gaseous Te(OEt)2⁺, doublet, cation of: diethoxotellurium; ωB97X-D3(BJ); minimum Te–O distance between central atom and ligand 1.859 Å; max. central atom-ligand distance d(Te-O) 1.878 Å; O–Te–O interatomic angle 96 degrees
gaseous TeO2Br2⁺, doublet, cation of: dibromodioxotellurium; ωB97X-D3(BJ); minimum Te–O distance between central atom and ligand 1.750 Å; max. central atom-ligand distance d(Te-O) 1.914 Å; Te–Br distance (center to ligand) 2.375 Å; Br–Te–Br interatomic angle 107 degrees; minimum bond angle θ(Br–Te–O) 96 degrees; largest bromine–tellurium–oxygen bond angle 119 degrees
gaseous TeO(OH)2⁺, doublet, cation of: dihydroxooxotellurium; ωB97X-D3(BJ); minimum Te–O distance between central atom and ligand 1.852 Å; max. central atom-ligand distance d(Te-O) 1.909 Å; smallest ∠(O–Te–O) 94 degrees; max. bond angle O-Te-O 102 degrees
gaseous TeO2F⁺, singlet, rearranged, cation of: fluorodioxotellurium; ωB97X-D3(BJ); closest Te-O distance 1.889 Å; interatomic distance d(Te-F) 1.822 Å